Simulation summary

Formula  System  Method  Remark  Smallest lattice constant [Å]  Length of the intermediate cell axis [Å]  Lattice constant along the longest crystallographic axis [Å]  Volume per formula unit [Å³]  Δr_max from ideal atomic positions [Å]
α-PbO₂-type (TiO₂)_8 cell with Ga occupying 4 and Sb occupying 4 of the Ti positions  lowest arrangement found, stress-free, space group P2/c  r2SCAN+rVV10  not checked against measurements; the α-PbO2-type cell's phonons weren't tested  4.537  5.021  5.551  31.61  0.09
anatase TiO₂:Sn (2 Sn_Ti per 8 f.u.)  one quasi-random cell, stress-free, space group C2/m  r2SCAN+rVV10  not checked against measurements  3.806  3.825  9.826  35.76  0.13